Computed values

O6Os2Rb β-pyrochlore by r²SCAN+rVV10 => formation energy from the elements -1.36 eV per atom
chalcopyrite cadmium silicon diphosphide by B3LYP (remark: the highest of several in any direction) => longitudinal-optical (LO) phonon frequency at the Brillouin zone center 490 1/cm
CaMgSi [Pnma] by vdW-DF-cx => longitudinal sound speed 6.91 km s⁻¹, transverse sound velocity v_t 4.31 km s⁻¹, Debye temperature T_D 500 K
hcp zinc metal [No. 194] by revPBE (remark: without LO-TO splitting) => highest-frequency Γ mode without LO–TO splitting 132 1/cm; vs measured: highest zone-centre phonon 4.57 THz (hcp, 80 K, Γ3+ mode)